First-principles data

When the Mn-Fe-Co compound Mn3FeCo4 (I4/mmm) is calculated with PBEsol (remark: doubtful), the longitudinal sound speed in the polycrystalline material is 6.851 km/s, the polycrystalline transverse sound velocity is 4.136 km/s and the Debye temperature derived from elastic moduli is 623.1 K. When the magnesium vanadium oxide MgV2O4 (Cmcm) is calculated with PBEsol (remark: not the ground state), the longitudinal sound speed in the polycrystalline material is 8.135 km/s, the polycrystalline transverse sound velocity is 4.315 km/s and the Debye temperature derived from elastic moduli is 683.7 K. We ran PET-OMAD-S (machine-learned potential) on the Sc-Ir-Cu compound Sc2IrCu (Fm-3m) and found that its longitudinal sound speed in the polycrystalline material is 4.689 km/s, its polycrystalline transverse sound velocity is 2.340 km/s and its Debye temperature derived from elastic moduli is 308.2 K. We ran PBEsol on the Ti-Ni-Co compound TiNiCo2 (P4/mmm) (keeping the TiRhCo2 lattice) and found that its longitudinal sound speed in the polycrystalline material is 5.953 km/s, its polycrystalline transverse sound velocity is 3.360 km/s and its Debye temperature derived from elastic moduli is 487.3 K.